According to r2SCAN meta-GGA, MgTiRh (P4/nmm) has a highest phonon energy ħω_max of 40 meV.

At the r2SCAN meta-GGA level, VWMo2 (Fm-3m) shows a highest phonon energy ħω_max of 36 meV.

According to r2SCAN meta-GGA, rhombohedral C$_4$Nb$_3$Zr (#166) has a highest phonon energy ħω_max of 83 meV.

According to PBEsol with spin–orbit coupling, trigonal InSbSn (#156) has a highest phonon energy ħω_max of 17 meV.